We ran r2SCAN+D3(BJ) on MoNbSe3Te (space group P3m1, no. 156) and found that its average DOS within approximately ±0.2 eV of the Fermi level is 0.513 states/eV per atom.
When HfAl2Mn3 intermetallic (space group P4/mmm, no. 123) (applied [100]–[001] shear of +5.4%) is calculated with MACE-MPA-0 (machine-learned potential), the strain energy is 11.91 meV per atom and the tangential stress is 4.929 GPa.
When niobium phosphide (NbP) (space group Pnma, no. 62) is calculated with DFT (PBEsol), the V/N is 16 A^3/atom.
We ran PBEsol+SOC on CmNi2 (space group Fd-3m, no. 227) (remark: not the ground state) and found that its net spin moment is 2.2 μB per atom.